Simulation summary

With GGA-PBEsol, we obtain for Ge3Si5 in Cm a crystallographic density D_x of 3.526 g/cc, a mean distance to the closest neighbouring atom of 2.371 Å and a mean separation ⟨d⟩ between germanium and its 4 closest neighbors of 2.413 Å. With DFT-LDA, we obtain for a sheet of InGaSSe in R3m (1 layer) an ionisation energy of 5.94 eV.